RhIrAl2 in Fm-3m | PET-OMat-S (machine-learned potential) | volume: 14 Å³/atom